Computed values

Cl at the asymmetric 61.9° grain boundary (1 -5 5)/(-7 -1 1) (Σ17) in fluorite CoSi2, lowest arrangement found, 3.96 solute atoms per nm² / r2SCAN meta-GGA (remark: not checked against measurements; the solute changed the boundary's structure; counted from an added atom in the bulk, though it's lower there on a host's site; a lower structure may exist) / segregation energy from an interstitial site in bulk CoSi2 (negative if bound) (mean per solute atom): -2.56 eV
RhSi (space group Pnma, #62), self-supporting film (orientation (001), thickness 1.91 nm), 24-atomic-layer slab, Si-terminated on both sides, unrelaxed spacing of 0.93 Å to the subsurface Rh layer / RPBE on rescaled r²SCAN geometries (remark: not checked against measurements) / energy ΔE above the bulk crystalline phase (T = 0 K): 0.169 eV per atom / energy relative to bulk, normalised to the nominal surface area (T = 0 K): 1.86 J/m^2
fluorinated monoclinic ZrO2(-111), with 18.0 F per nm², ligand transfer F* + AlCl(CH3)2 → CH3* + AlFCl(CH3), which hands CH3 to a top Zr atom (originally bonded to 5 F and 3 O; already with 2 CH3 in place of as many F), 1.33 nm² cell / RPBE//r²SCAN+rVV10 (remark: r2SCAN+rVV10 missed its lab check on barriers; a higher saddle may lie on the way; a surface atom is also pulled from its site; the barrier may be largely the molecule's release from another site; the starting surface has a lower form; the surface is metastable, as it has a lower form) / E<sub>a</sub> from the adsorbed state: 0.68 eV / relative energy of the transition state, with the separated reactants as zero: 0.71 eV / reverse activation barrier relative to the adsorbed products: 1.35 eV / overall activation energy with desorption included, taken as the largest climb from any state to a later one: 0.71 eV
gas-phase oxidative addition of GeH<sub>4</sub> at Pt(CH<sub>3</sub>)<sub>2</sub>(cod) to form PtH(GeH<sub>3</sub>)(CH<sub>3</sub>)<sub>2</sub>(cod), cod: 1,5-cyclooctadiene / PW6B95-D3(BJ)//ωB97X-D3(BJ) (remark: the same calculation in ωB97M-V missed its lab check on transition metals' reaction enthalpies; the path may end in a higher isomer of the product) / enthalpy of reaction at 298 K: 21.4 kJ mol⁻¹